With DFT-LDA, we obtain for LiCd2GaS4 (I-42m) a θD from elastic constants of 261.4 K. Calculations on VMoN2 (Amm2) with GGA-PBEsol yield a θD from elastic constants of 877.8 K. With HSE, we obtain for Ti3ZnAl2 (Cmmm) a θD from elastic constants of 477.7 K. Calculations on CsLiO2Cl (Cm) with GGA-PBEsol yield a θD from elastic constants of 157.9 K. Calculations on Ca2SeH2 (I4/mmm) with DFT-LDA yield a θD from elastic constants of 420.7 K. With PET-OMat-S (machine-learned potential), we obtain for ordered Sn0.5Ge0.25Si0.25 (C2) a θD from elastic constants of 274.5 K. Calculations on Ti3Pt3Ge2C (I-4m2) with GGA-PBEsol yield a θD from elastic constants of 260.7 K. Calculations on CsKLi2Te2 (P4mm) with GGA-PBEsol yield a θD from elastic constants of 164.5 K.